Calculations on a hexagonal PdTe(10-10)/hexagonal AuSn(10-10) junction with r2SCAN+rVV10 yield a W_sep of 1.56 J/m², a closest atomic contact across the interface of 2.74 Å and a ΔΦ (PdTe relative to AuSn) of 0.600 eV. Calculations on a hexagonal Zr5Si3(10-11)/orthorhombic SnS(100) junction with r2SCAN+rVV10 yield a closest atomic contact across the interface of 2.49 Å and an interface dipole of -0.552 eV. Calculations on a CsCl-type LiTl(110)/rhombohedral Ga2O3(0001) junction, coincidence cell 3 with r2SCAN+rVV10 yield a closest atomic contact across the interface of 1.91 Å and an interface dipole of -0.569 eV. With HSE06 + SOC, we obtain for Zn0.125Cd0.875S0.25Se0.75/GaSb, pseudomorphic on GaSb(110) a valence band offset ΔEv (positive if lower in GaSb) of -1.53 eV, a calculated bandgap of Zn0.125Cd0.875S0.25Se0.75 of 1.44 eV and a calculated bandgap of GaSb of 0.593 eV. With r2SCAN+rVV10, we obtain for a C15 YPt2(111)/fcc Cu(111) junction, coincidence cell 4 a W_sep of 3.08 J/m², a closest atomic contact across the interface of 2.46 Å and a ΔΦ (YPt2 relative to Cu) of 0.0467 eV. With r2SCAN, we obtain for monoclinic Hf3 O8 Sn1 (P2, monoclinic) a volume of 12.2 A^3/atom. Calculations on trigonal Ca1 O3 Sr2 (P-3m1, trigonal) with r2SCAN yield a ρ of 4.55 g cm⁻³, a formation energy ΔEcp relative to the most competing phases of 25 meV/atom and a cohesive energy Ec of 5.40 eV per atom. Calculations on a cubic ZrRu(111)/rhombohedral Sb2TeSe2(0001) junction with r2SCAN+rVV10 (remark: this method failed a lab check: work of separation) yield a W_sep of 2.44 J/m². Calculations on a hexagonal MoTe2(0001)/tetragonal Zr3GeO8(101) junction with r2SCAN+rVV10 yield a W_sep of 0.495 J/m², a closest atomic contact across the interface of 3.03 Å and an interface dipole of -0.273 eV. Calculations on a cubic Ba3SnO(110)/cubic MgAl2O4(110) junction with r2SCAN+rVV10 yield a closest atomic contact across the interface of 2.51 Å and an interface dipole of -0.860 eV. Calculations on a cubic NaBr(100)/orthorhombic SrHfO3(010) junction with r2SCAN+rVV10 with HSE06 band edges yield a valence band offset ΔEv (positive if lower in SrHfO3) of 1.01 eV and a conduction band offset ΔEc (positive if lower in SrHfO3) of 0.604 eV. With r2SCAN+rVV10, we obtain for Fm-3m Ir(111) on Pnma BiCuS2(001) (remark: this method failed a lab check: work of separation) a W_sep of 1.92 J/m². Calculations on Er2MgGa2 (P4/mbm) with r2SCAN yield a bulk modulus K of 71 GPa. Calculations on P-3m1 TiS2(0001) on I4/mmm SnF4(001) with r2SCAN+rVV10 yield a W_sep of 0.179 J/m², a closest atomic contact across the interface of 3.02 Å and an interface dipole of -0.776 eV. With r2SCAN+rVV10, we obtain for a bcc Nb(100)/cubic Y3Al5O12(100) junction, coincidence cell 3 a closest atomic contact across the interface of 1.91 Å and an interface dipole of 1.05 eV. With r2SCAN+rVV10, we obtain for a hexagonal Sm(0001)/orthorhombic HfSi(110) junction a W_sep of 2.52 J/m², a closest atomic contact across the interface of 2.80 Å and a ΔΦ (Sm relative to HfSi) of -0.406 eV. Calculations on InGaP2(001) contacted by Ta with r2SCAN with HSE06 band edges (remark: this method failed a lab check: a barrier's change between two contacts on one III–V crystal; this method failed a lab check: a barrier's change between two nitrides or other such compounds on Si or Ge) yield a φBn of 0.910 eV and a φBp of 0.823 eV. With r2SCAN+rVV10, we obtain for a GaS/InSe heterobilayer a binding energy per unit area of 11.8 meV/Å^2, a d_interlayer of 3.47 Å and an interface dipole of -0.0565 eV. Calculations on a hexagonal Mg(10-10)/orthorhombic Fe3Al2Si4(001) junction with r2SCAN+rVV10 yield a W_sep of 2.20 J/m², a closest atomic contact across the interface of 2.52 Å and a ΔΦ (Mg relative to Fe3Al2Si4) of -0.369 eV. Calculations on R3m MoS2(0001) on P-3m1 Ge2As2Te5(0001) with r2SCAN+rVV10 with HSE06 band edges yield a valence band offset ΔEv (positive if lower in Ge2As2Te5) of -0.705 eV and a conduction band offset ΔEc (positive if lower in Ge2As2Te5) of 0.254 eV. With r2SCAN+rVV10 with HSE06 band edges, we obtain for monoclinic As2Se3(010) contacted by monoclinic CuAl(11-2) (remark: this method failed a lab check: a barrier's change between two metals on one substrate) a φBn of 1.18 eV and a φBp of 0.785 eV. Calculations on a MAX-phase Ti2AlN(0001)/rhombohedral Sb(0001) junction with r2SCAN+rVV10 yield a W_sep of 2.12 J/m², a closest atomic contact across the interface of 2.62 Å and a ΔΦ (Ti2AlN relative to Sb) of 0.672 eV. With r2SCAN+rVV10, we obtain for an orthorhombic PdGe(101)/bcc W(100) junction a W_sep of 4.31 J/m², a closest atomic contact across the interface of 2.48 Å and a ΔΦ (PdGe relative to W) of 0.426 eV. Calculations on a GeBi2Te4/HfNCl heterobilayer with r2SCAN+rVV10 yield a binding energy per unit area of 12.9 meV/Å^2, a d_interlayer of 3.48 Å and an interface dipole of 0.121 eV.